First-principles data

Compound & Case & Method & Remark & Electron affinity [eV] \\
\hline
bismuth triselenide & two-dimensional (2D) nanosheet, two layers, parallel, Se over Se & HSE & - & 4.87 \\
Sb2SSeTe & 2D form, parallel-stacked bilayer, Te on top of Se & PBE+D3 & doubtful & 5.52 \\
NiClBr & sheet & DFT-LDA & doubtful & 5.26 \\
molybdenum diselenide & two-dimensional (2D) nanosheet & PBE+SOC & - & 3.79 \\
WSSe & two-dimensional (2D) nanosheet, two layers, parallel, S over a hollow & HSE06@PBE & doubtful & 2.97 \\
tin(IV) sulfide & two-dimensional (2D) nanosheet, two layers, turned 180°, S over a deeper S & r²SCAN & - & 5.26 \\
calcium chloride & two-dimensional (2D) nanosheet, two layers, parallel, Cl over Ca & PBE+D3(BJ) & - & 2.53 \\
Ga$_2$SeS & two-dimensional (2D) nanosheet & rSCAN & doubtful & 3.60 \\
PbSb$_2$Te$_4$ & two-dimensional (2D) nanosheet, two layers, parallel, Te over Sb & HSEsol & - & 4.40 \\
InGaSeTe & two-dimensional (2D) nanosheet, two layers, parallel, Te over In & r2SCAN+D3(BJ) & doubtful & 4.45 \\
WSeTe & two-dimensional (2D) nanosheet, two layers, turned 180°, Se over W & r2SCAN+rVV10 & doubtful & 3.37 \\
Hf$_2$N$_2$IBr & two-dimensional (2D) nanosheet, two layers, turned 180°, I over N & DFT-LDA & doubtful & 5.01 \\